Calculated properties

Co12Ni9Te4 (Cmcm) | r²SCAN | magnetic moment per atom: 1.10 μB per atom
Nb3Hf5Sc2C10 (R-3m, rhombohedral) | r²SCAN | E_f: -0.91 eV/atom
Hf4TlC2Bi3 (Amm2, orthorhombic) | r²SCAN | magnetic moment per atom: 0.00 μB per atom
GaRbH3 (P-1, triclinic) | r²SCAN | density: 2.91 g cm⁻³ | energy above the lowest-energy combination of other phases: 11 meV/atom | atomization energy per atom: 2.39 eV/atom